Computed values

Formula & Space group & Case & Method & Remark & Result & observed \\
\hline
rhombohedral MgZn$_4$S$_3$Te$_2$(11-20) surface & #160 & 8.0-Å-thick slab & HSE03 & - & calculated lowest direct band-gap energy E$_{dir}$ 2.752 eV & - \\
monoclinic KAl$_2$NbO$_6$(001) surface & #15 & 5.7-Å-thick slab & HISS+SOC & - & calculated lowest direct band-gap energy E$_{dir}$ 6.323 eV & - \\
tetragonal CuIn$_2$AsTe$_2$ & #119 & - & HSE06 & - & calculated lowest direct band-gap energy E$_{dir}$ 0.584 eV; reciprocal of the direction-averaged inverse hole effective mass 0.144 m_e & - \\
cubic ZrFeRhGa & #216 & - & rMS-RPBEl & doubtful: the gap is so narrow that the bands may be crossed or inverted & calculated lowest direct band-gap energy E$_{dir}$ 0.153 eV & - \\
tetragonal Mg$_2$AgAlSe$_4$ & #121 & - & HSE06 & - & calculated lowest direct band-gap energy E$_{dir}$ 2.947 eV & - \\
rhombohedral HfTeH$_2$(11-20) surface & #160 & 5.3-Å-thick slab & MS0 & - & calculated lowest direct band-gap energy E$_{dir}$ 1.139 eV & - \\
monoclinic InBiS$_2$(010) surface & #12 & 5.6-Å-thick slab & HSE06 & - & calculated lowest direct band-gap energy E$_{dir}$ 1.274 eV & - \\
rhombohedral BiSbTe$_3$ & #160 & - & r2SCAN+D4 & - & calculated lowest direct band-gap energy E$_{dir}$ 0.487 eV & - \\
Ge3SSeTe & Cm & (010) surface, 4.0 Å film & HSEsol & - & calculated lowest direct band-gap energy E$_{dir}$ 1.594 eV & - \\
monoclinic Hf$_2$ZrSnS$_8$ & #12 & free-standing 2D crystal, 1L & HSE12 & - & calculated lowest direct band-gap energy E$_{dir}$ 2.472 eV; reciprocal of the direction-averaged inverse hole effective mass 0.394 m_e & - \\
trigonal PbRuTeO$_6$(11-20) surface & #149 & 5.3-Å-thick slab & HSE03 & - & calculated lowest direct band-gap energy E$_{dir}$ 1.308 eV; largest atomic spin magnetic moment 0.000 μ_B & - \\
tetragonal CsAuC$_2$ & #123 & - & optB88-vdW & - & calculated lowest direct band-gap energy E$_{dir}$ 1.949 eV & - \\
rhombohedral CsCaI$_3$ (cesium calcium iodide) & #167 & - & HISS & - & calculated lowest direct band-gap energy E$_{dir}$ 5.294 eV & - \\
orthorhombic HgS (mercuric sulfide) & #59 & (100) slab, 4.2-Å-thick slab & HSE06 & - & calculated lowest direct band-gap energy E$_{dir}$ 2.497 eV & bulk HgS (P3121): band gap 2.0 eV (red form) \\
TaNb2O6 & P42/mnm & (100) surface, 9.8 Å film & HSE06 & - & calculated lowest direct band-gap energy E$_{dir}$ 1.420 eV & - \\
monoclinic Pb$_4$SnSTe$_4$(010) surface & #8 & 4.6-Å-thick slab & HSE03 & - & calculated lowest direct band-gap energy E$_{dir}$ 1.491 eV & - \\